Calculated properties

scalar-relativistic r2SCAN predicts that a neutral O atom interacting with a neutral Hf atom in vacuum (pair potential normalized to the Coulomb repulsion of the bare nuclei, lowest electronic state obtained) (remark: not checked against measurements) has a Coulomb screening function at an internuclear distance of 0.2 Å of 0.219, a Coulomb screening function at an internuclear distance of 0.25 Å of 0.167, a Coulomb screening function at an internuclear distance of 0.3 Å of 0.130, a Coulomb screening function at an internuclear distance of 0.35 Å of 0.101, a Coulomb screening function at an internuclear distance of 0.4 Å of 0.0794 and a Coulomb screening function at an internuclear distance of 0.45 Å of 0.0631.
scalar-relativistic r2SCAN gives a neutral N atom interacting with a neutral Zr atom in vacuum (pair potential normalized to the Coulomb repulsion of the bare nuclei, lowest electronic state obtained) (remark: not checked against measurements; r2SCAN's free Zr atom has a configuration that isn't the lowest in CCSD(T)) a Coulomb screening function at an internuclear distance of 0.8 Å of 0.0229, a Coulomb screening function at an internuclear distance of 0.9 Å of 0.0145, a Coulomb screening function at an internuclear distance of 1 Å of 0.00870, a Coulomb screening function at an internuclear distance of 1.1 Å of 0.00477, a Coulomb screening function at an internuclear distance of 1.2 Å of 0.00211 and a Coulomb screening function at an internuclear distance of 1.3 Å of 0.000298.
scalar-relativistic r2SCAN gives a neutral Sb atom interacting with a neutral I atom in vacuum (pair potential normalized to the Coulomb repulsion of the bare nuclei, lowest electronic state obtained) (remark: not checked against measurements) a Coulomb screening function at an internuclear distance of 1.4 Å of 0.00230, a Coulomb screening function at an internuclear distance of 1.5 Å of 0.00168, a Coulomb screening function at an internuclear distance of 1.6 Å of 0.00122, a Coulomb screening function at an internuclear distance of 1.8 Å of 0.000578, a Coulomb screening function at an internuclear distance of 2 Å of 0.000204 and a Coulomb screening function at an internuclear distance of 2.2 Å of -5.43e-06.
scalar-relativistic r2SCAN gives a neutral Ge atom interacting with a neutral Zr atom in vacuum (pair potential normalized to the Coulomb repulsion of the bare nuclei, lowest electronic state obtained) (remark: not checked against measurements) a Coulomb screening function at an internuclear distance of 0.7 Å of 0.0232, a Coulomb screening function at an internuclear distance of 0.8 Å of 0.0158 and a Coulomb screening function at an internuclear distance of 0.9 Å of 0.0112.
scalar-relativistic r2SCAN gives a neutral Ca atom interacting with a neutral Y atom in vacuum (pair potential normalized to the Coulomb repulsion of the bare nuclei, lowest electronic state obtained) (remark: not checked against measurements) a Coulomb screening function at an internuclear distance of 0.25 Å of 0.187, a Coulomb screening function at an internuclear distance of 0.3 Å of 0.147, a Coulomb screening function at an internuclear distance of 0.35 Å of 0.120, a Coulomb screening function at an internuclear distance of 0.4 Å of 0.0953, a Coulomb screening function at an internuclear distance of 0.45 Å of 0.0760 and a Coulomb screening function at an internuclear distance of 0.5 Å of 0.0620.
scalar-relativistic r2SCAN predicts that an isolated pair of neutral P and Os atoms (lowest electronic state found, the interaction energy over the bare nuclei's repulsion) (remark: not checked against measurements) has a Coulomb screening function at an internuclear distance of 0.6 Å of 0.0321, a Coulomb screening function at an internuclear distance of 0.7 Å of 0.0221 and a Coulomb screening function at an internuclear distance of 0.8 Å of 0.0154.
scalar-relativistic r2SCAN predicts that a neutral Ti atom interacting with a neutral Ir atom in vacuum (pair potential normalized to the Coulomb repulsion of the bare nuclei, lowest electronic state obtained) (remark: not checked against measurements; r2SCAN's free Ti atom has a configuration that isn't the lowest in CCSD(T); lacks spin-orbit coupling, which matters here) has a Coulomb screening function at an internuclear distance of 1.6 Å of -6.61e-05 and a Coulomb screening function at an internuclear distance of 1.8 Å of -0.000345.
scalar-relativistic r2SCAN gives a neutral Tc atom interacting with a neutral Lu atom in vacuum (pair potential normalized to the Coulomb repulsion of the bare nuclei, lowest electronic state obtained) (remark: not checked against measurements) a Coulomb screening function at an internuclear distance of 0.35 Å of 0.0813, a Coulomb screening function at an internuclear distance of 0.4 Å of 0.0635, a Coulomb screening function at an internuclear distance of 0.45 Å of 0.0500, a Coulomb screening function at an internuclear distance of 0.5 Å of 0.0390, a Coulomb screening function at an internuclear distance of 0.6 Å of 0.0244 and a Coulomb screening function at an internuclear distance of 0.7 Å of 0.0161.
scalar-relativistic r2SCAN gives a neutral C atom interacting with a neutral Fe atom in vacuum (pair potential normalized to the Coulomb repulsion of the bare nuclei, lowest electronic state obtained) (remark: not checked against measurements) a Coulomb screening function at an internuclear distance of 0.1 Å of 0.495, a Coulomb screening function at an internuclear distance of 0.125 Å of 0.431, a Coulomb screening function at an internuclear distance of 0.15 Å of 0.377, a Coulomb screening function at an internuclear distance of 0.2 Å of 0.288, a Coulomb screening function at an internuclear distance of 0.25 Å of 0.222 and a Coulomb screening function at an internuclear distance of 0.3 Å of 0.174.
scalar-relativistic r2SCAN gives a neutral C atom interacting with a neutral Au atom in vacuum (pair potential normalized to the Coulomb repulsion of the bare nuclei, lowest electronic state obtained) (remark: not checked against measurements) a Coulomb screening function at an internuclear distance of 0.2 Å of 0.219, a Coulomb screening function at an internuclear distance of 0.25 Å of 0.169, a Coulomb screening function at an internuclear distance of 0.3 Å of 0.133, a Coulomb screening function at an internuclear distance of 0.35 Å of 0.104, a Coulomb screening function at an internuclear distance of 0.4 Å of 0.0830 and a Coulomb screening function at an internuclear distance of 0.45 Å of 0.0670.
scalar-relativistic r2SCAN predicts that an isolated pair of neutral Na and As atoms (lowest electronic state found, the interaction energy over the bare nuclei's repulsion) (remark: not checked against measurements) has a Coulomb screening function at an internuclear distance of 0.2 Å of 0.266, a Coulomb screening function at an internuclear distance of 0.25 Å of 0.211, a Coulomb screening function at an internuclear distance of 0.3 Å of 0.166, a Coulomb screening function at an internuclear distance of 0.35 Å of 0.132, a Coulomb screening function at an internuclear distance of 0.4 Å of 0.105 and a Coulomb screening function at an internuclear distance of 0.45 Å of 0.0852.
scalar-relativistic r2SCAN predicts that an isolated pair of neutral B and Pb atoms (lowest electronic state found, the interaction energy over the bare nuclei's repulsion) (remark: not checked against measurements) has a Coulomb screening function at an internuclear distance of 0.2 Å of 0.221, a Coulomb screening function at an internuclear distance of 0.25 Å of 0.172, a Coulomb screening function at an internuclear distance of 0.3 Å of 0.136, a Coulomb screening function at an internuclear distance of 0.35 Å of 0.108, a Coulomb screening function at an internuclear distance of 0.4 Å of 0.0869 and a Coulomb screening function at an internuclear distance of 0.45 Å of 0.0710.
scalar-relativistic r2SCAN predicts that a neutral Be atom interacting with a neutral Sn atom in vacuum (pair potential normalized to the Coulomb repulsion of the bare nuclei, lowest electronic state obtained) (remark: not checked against measurements) has a Coulomb screening function at an internuclear distance of 1.5 Å of 0.00313, a Coulomb screening function at an internuclear distance of 1.6 Å of 0.00197, a Coulomb screening function at an internuclear distance of 1.8 Å of 0.000317, a Coulomb screening function at an internuclear distance of 2 Å of -0.000628 and a Coulomb screening function at an internuclear distance of 2.2 Å of -0.00109.
scalar-relativistic r2SCAN gives an isolated pair of neutral Tc and I atoms (lowest electronic state found, the interaction energy over the bare nuclei's repulsion) (remark: not checked against measurements; r2SCAN's free Tc atom has a configuration that isn't the lowest in CCSD(T)) a Coulomb screening function at an internuclear distance of 1.8 Å of 0.000391, a Coulomb screening function at an internuclear distance of 2 Å of 5.31e-05, a Coulomb screening function at an internuclear distance of 2.2 Å of -0.000116 and a Coulomb screening function at an internuclear distance of 2.4 Å of -0.000193.
scalar-relativistic r2SCAN predicts that an isolated pair of neutral Rb and Rh atoms (lowest electronic state found, the interaction energy over the bare nuclei's repulsion) (remark: not checked against measurements) has a Coulomb screening function at an internuclear distance of 2.2 Å of -5.17e-05.
scalar-relativistic r2SCAN gives a neutral C atom interacting with a neutral Cr atom in vacuum (pair potential normalized to the Coulomb repulsion of the bare nuclei, lowest electronic state obtained) (remark: not checked against measurements) a Coulomb screening function at an internuclear distance of 1.4 Å of -0.00137.